Simulation summary

La3MnGaS7 (space group P63)
functional: DFT-HSE06
computed smallest valence-to-conduction band separation at the same k-point: 3.14 eV
computed band gap including spin-orbit coupling: 3.03 eV

AsTeS₂(010) slab (space group P1)
functional: DFT-r2SCAN
E_surf: 0.04 J/m2

InAl₈ (space group I4/mmm)
functional: DFT-r2SCAN
E_f: 0.09 eV/atom

Ca3CdO4 (space group Cmmm), start: HSE06
functional: GW (G0W0@HSE06)
computed VBM–CBM gap: 5.10 eV